Computed values

| formula | space group | theory | compression modulus [GPa] |
|---|---|---|---|
| monoclinic NaNiSi2O6 | C2/c | r2SCAN meta-GGA | 124 |